formula & space group & system & theory & remark & result \\
\hline
monoclinic InAgMg$_{2}$Se$_{4}$ & Cm & - & PBEsol & without LO-TO splitting & highest zone-center phonon frequency 304 cm-1 \\
tetragonal NiYP$_{2}$ & I$\bar{4}$m2 & - & OFR2 & doubtful: it includes the strain energy of another functional's geometry & formation energy -1.12 eV/atom \\
RhCu5 & P4/mmm & (101) surface, 10.0 Å film & HISS & - & density of states within about 0.2 eV of the Fermi level 0.299 states/eV per atom \\
rhombohedral Cu$_{3}$Rh$_{3}$S$_{8}$ & R$\bar{3}$m & - & mBEEF & - & density of states within about 0.4 eV of the Fermi level 0.614 states/eV per atom \\
trigonal In$_{3}$Au$_{7}$ & P$\bar{3}$c1 & - & vdW-DF3-opt2 & doubtful: it includes the strain energy of another functional's geometry & formation energy -0.14 eV/atom \\
Hf6PtGe2 & P31m & - & r²SCAN & - & density of states within about 0.4 eV of the Fermi level 0.785 states/eV per atom \\
SrSbAsO6 & P312 & (11-20) surface, 7.7 Å film & r2SCAN+rVV10 & - & surface energy 1.31 J/m2 \\
Ga7PSb6 & P1 & - & r²SCAN & - & calculated widest gap near the Fermi level 0.347 eV; calculated gap between filled and empty levels 0.347 eV \\
hexagonal In$_{3}$AgRh$_{2}$Y$_{3}$ & P$\bar{6}$2m & - & PBEsol & - & bulk modulus 98 GPa \\
orthorhombic AlInO$_{3}$ & Pnma & (100) surface, 7.9 Å thick film & HSE06 & - & surface energy 1.50 J/m2 \\
orthorhombic AuCu$_{3}$Ni$_{5}$ & Imm2 & - & EAM (force field) & - & shear modulus (Hill average) 58.91 GPa; Young's modulus (Hill average) 154.7 GPa; highest zone-centre vibration of the computed cell 260.1 cm⁻¹; energy of mixing from Ni5Cu4 and Ni5Au4 in the I4/mmm structure -17.20 meV/atom; Poisson's ratio (Hill average) 0.313; longitudinal speed of sound in a polycrystal 4.507 km/s \\
TiSn3S4Te4 & C2/m & Cl substituting for S, 1 in 12 & PBEsol & - & substitution energy -0.94 eV \\
orthorhombic SnTa$_{5}$ & Cmmm & (010) surface, 20.5 Å thick film & r2SCAN+SOC & - & density of states within about 0.2 eV of the Fermi level 0.807 states/eV per atom \\
rhombohedral TiHfN$_{2}$ & R$\bar{3}$m & carbon substitutional on nitrogen (C$_{\mathrm{N}}$), 1 out of 14 & r²SCAN & - & density of states within about 0.4 eV of the Fermi level 0.377 states/eV per atom \\
chalcopyrite cadmium silicon arsenide & I$\bar{4}$2d & gold substitutional on cadmium (Au$_{\mathrm{Cd}}$), 1 out of 10 & r²SCAN & - & substitution energy 1.15 eV \\
tetragonal NaRbSe & P4/nmm & (100) surface, 12.0 Å thick film & PBEsol & - & calculated band gap 1.67 eV \\